{"compound": "TaCoO4", "space_group": "C2/m", "system": "no spin", "method": "r2SCAN+rVV10", "mass per unit volume [g/cm³]": 7.24, "E_coh [eV per atom]": 6.45}
{"compound": "GaMn6HfGe5", "space_group": "P-6m2", "method": "r2SCAN meta-GGA", "mass per unit volume [g/cm³]": 8.52, "E_compound − E_competing phases [meV atom⁻¹]": 28, "E_coh [eV per atom]": 3.94, "electronic density of states at the Fermi level N(E_F) [per eV per atom]": 0.22}
{"compound": "ZrLa2O5", "space_group": "Pnma", "method": "r2SCAN meta-GGA", "mass per unit volume [g/cm³]": 5.95, "E_compound − E_competing phases [meV atom⁻¹]": 20, "E_coh [eV per atom]": 7.21}
{"compound": "YPtAs", "space_group": "P63/mmc", "method": "r2SCAN+rVV10", "mass per unit volume [g/cm³]": 9.96, "E_compound − E_competing phases [meV atom⁻¹]": -21, "E_coh [eV per atom]": 5.89, "electronic density of states at the Fermi level N(E_F) [per eV per atom]": 0.22}
{"compound": "Co4Fe3Ge", "space_group": "P4/nmm", "method": "r2SCAN meta-GGA", "mass per unit volume [g/cm³]": 8.57, "E_compound − E_competing phases [meV atom⁻¹]": 2, "E_coh [eV per atom]": 4.81, "electronic density of states at the Fermi level N(E_F) [per eV per atom]": 0.22}
{"compound": "BaHfS3", "space_group": "Pnma", "method": "r2SCAN+rVV10", "mass per unit volume [g/cm³]": 5.62, "E_compound − E_competing phases [meV atom⁻¹]": -28, "E_coh [eV per atom]": 5.79}
{"compound": "GaV8", "space_group": "I4/mmm", "method": "r2SCAN meta-GGA", "mass per unit volume [g/cm³]": 6.50, "E_compound − E_competing phases [meV atom⁻¹]": 34, "E_coh [eV per atom]": 4.56, "electronic density of states at the Fermi level N(E_F) [per eV per atom]": 0.98}
{"compound": "fluorite-type Ga2Au", "method": "r2SCAN meta-GGA", "mass per unit volume [g/cm³]": 9.85, "E_compound − E_competing phases [meV atom⁻¹]": -79, "E_coh [eV per atom]": 3.26, "electronic density of states at the Fermi level N(E_F) [per eV per atom]": 0.28}